DFT (r2SCAN) gives O at the asymmetric 35.4° grain boundary (1 -4 1)/(-11 -4 5) (Σ27) in bcc Mo (lowest-energy structure located, 6.33 solutes per nm²) (remark: the solute changed the boundary's structure) a nearest-neighbour O–Mo spacing (minimum) of 1.94 Å, an average net Bader charge per O solute atom of -1.17 e and an average Voronoi volume per O solute atom of 12.2 Å³.